First-principles data

1. MgCoMn3O8 (Cm): r2SCAN+U magnetisation μ0M 0.50 T
2. Mo (No. 229): PBE0 net magnetization 0.00 μB/atom
3. C₁₂H₁₀Cl₂HgN₂ (No. 2): r2SCAN+rVV10 shifted to the HSE06 gap Abbe number (νd) 7.9
4. PdNiFe₂ (No. 139): r2SCAN + SOC MAE/V 0.48 MJ/m³, E_MCA 0.049 meV per magnetic atom, anisotropy field 0.73 T, hardness parameter κ 0.47, theoretical maximum energy product 528 kJ/m³